Computed values

Formula, Symmetry, Functional, Result, measured
Na24BeTe7F12, P3m1, r2SCAN, shear elastic modulus 22 GPa; tensile modulus 55 GPa, -
KAgY2S4, R-3m, "r2SCAN, averaged at 300 K", average hole effective mass 1.798 mₑ, -
Li5CdO3, C2/m, r2SCAN, density 3.65 g/cm3; energy relative to competing phases 48 meV atom⁻¹; crystal binding energy relative to isolated atoms 3.69 eV atom⁻¹, -
β-PtO2, Pnnm, rev-vdW-DF2, position of the strongest Raman peak above 50 cm⁻¹ 260 cm^-1; ω_max(Γ) without LO-TO splitting 682 cm^-1, "PtO2 (α, P-3m1): highest zone-centre phonon 560 cm⁻¹ (Eg, highest of Raman-active modes only, Raman scattering)"